DFT results

Task: estimate the r²SCAN+rVV10 result for a free-standing (101) slab of tetragonal (P42/nmc) Hf0.5Zr0.5O2 with 6 cation layers (indexed on a 3.6 × 3.6 × 5.2 Å cell, Hf and Zr in alternate planes, bare, doped with 1 Ta for Hf and 1 N for O per 45 Å² cell, dopants in the outermost cation layer) (remark: this method missed its lab check; the doped film is only metastable; the doped film is only metastable with the dopants in the middle).
Answer: Ta segregation energy relative to the central layer of the film, negative for favorable segregation -0.366 eV per Ta